{"formula": "Ga dangling bond with three N back-bonds plus an added H atom near the interface between SiO2 and GaN(1-100)", "case": "0.7 Å into the GaN from interface 2", "xc": "r²SCAN", "remark": "one site in one model; a lower structure may be missing; a form with H as a separate proton is probably lower; not checked against measurements", "H passivation (binding) energy vs. interstitial H at 5.7 Å depth in GaN, E_F − E_VBM = 0 in GaN, positive if bound [eV]": -1.32}